First-principles data

rutile SnO$_{2}$, H substitutional on O, q = +1
functional: r2SCAN meta-GGA
displacement of H from the lattice site: 0.01 Å

α-quartz SiO2(0001) with 9.7 geminal silanols per nm², etch step (*O)2Si(OH)2 + HF(g) + H2O(g) → (*O)SiF(OH)2 + *OH + H2O(g) (HF breaking the Si-O back bond, with H2O as the proton's relay), 1.44 nm² cell
functional: RPBE//r2SCAN+rVV10
remark: not checked against measurements
co-adsorption energy of both molecules before reaction (negative if bound): -0.57 eV
reaction energy (from the separated reactants to the separated products): 0.86 eV
reaction energy (from the separated reactants to the separated products, at the best site found): 0.05 eV
reaction energy (from the separated reactants to the adsorbed products, before desorption): 0.70 eV

NH$_{2}$/NH-terminated amorphous Si$_{3}$N$_{4}$ (4.3 NH$_{2}$/nm², 4.3 NH/nm²), reaction [C6H4N3]* + Hf(NMe2)4 → NMe2* + [C6H4N3]Hf(NMe2)3 (Hf(NMe2)4 = tetrakis(dimethylamido)hafnium) at a full inhibitor layer of benzotriazole (bound by benzotriazole + NH2* → C6H4N3* + NH3; 3.4 per nm²), A = 1.16 nm², P = 10 Pa
functional: transition-state theory on HSE06-D3(BJ)//r2SCAN+rVV10
remark: not checked against measurements; from a constrained structure, not a true saddle; its edge-sharing tetrahedra may be unusually reactive; one patch of a glass that a learned potential made; the slab has a lower form; with estimated vibrations
Arrhenius activation energy of the reaction from the adsorbed state (250 °C): 3.51 eV
log10 of the rate constant of the reaction from the adsorbed state in s⁻¹ (250 °C): -25.2
log10 of the reaction probability per collision (250 °C): -38.2

post-reactive complex in the gas-phase abstraction reaction of PtF$_{6}$ with SiH$_{3}$ to give PtF$_{5}$ and SiH$_{3}$F, spin-1/2 state
functional: PBE0-D3(BJ)//ωB97X-D3(BJ)
remark: not checked against measurements; strong spin-orbit coupling is left out
enthalpy at 298 K relative to the separated reactants: -504.5 kJ/mol

the gas-phase reaction ZrCp2Cl2 + H2O → ZrCpCl2(OH) + CpH
functional: r2SCAN-D4//PBE0-D3(BJ)
remark: not checked against measurements
reaction enthalpy at 298 K: 18.2 kJ/mol

amorphous InGaZnO$_{4}$, Zn atom (bonded to 4 O at 1.90 to 2.08 Å), undefected host, quenched structure no. 7
functional: r2SCAN with semicore states
remark: such values missed their lab check; a learned potential made the glass
quadrupole coupling C_Q of ⁶⁷Zn: 17.8 MHz

dissociative ionization of gas-phase AlF$_{2}$Br by electron impact to give AlF$_{2}$⁺ + Br + 2e⁻
functional: PBE0-D3(BJ)//ωB97X-D3(BJ)
remark: not checked against measurements
thermochemical threshold energy at 0 K: 12.97 eV

MeCp-precovered Ir(111) (1.9 ligands/nm²) with adsorbed CH$_{3}$, surface cell area 1.61 nm²
functional: optB88-vdW//rev-vdW-DF2
remark: the same calculation in rev-vdW-DF2 missed its lab check on clean surfaces
adsorption energy (negative if bound): -2.24 eV